Simulation summary

Task: estimate the HSE06-D3(BJ) on r²SCAN+rVV10 geometries result for one HF molecule on suspended single-layer hexagonal BN containing an 16-atom vacancy of four rings fused as in pyrene, with 10 edge atoms each passivated by a single H (the two faces of the relaxed defect are inequivalent, one labelled upper) (remark: r2SCAN+rVV10 missed its lab check on the few such cases measured).
Answer: adsorption energy (in its physisorption well on the way out below, negative if bound) -0.250 eV and adsorption energy (in its physisorption well on the upper side on the way in, negative if bound) -0.214 eV